hydroxylated h-La2O3(0001) with 10.0 OH nm⁻², reaction HfCl4 → HfCl3* + Cl* at a full inhibitor layer of butanethiol (bound by BuSH + OH* → C4H9S* + H2O; 5.8 per nm²), slab cell with a surface area of 1.20 nm² by r2SCAN+rVV10 (remark: an unconfirmed saddle; the inhibitors move aside, over an unknown barrier; the slab has a lower form; the surface has many forms, and lower ones may exist) => Bader charge of the reacting La atom at the transition state 2.11 e, Bader charge of the reacting O atom at the transition state -1.34 e, Bader charge of the reacting Hf atom at the transition state 2.38 e, Bader charge of the reacting Cl atom at the transition state -0.72 e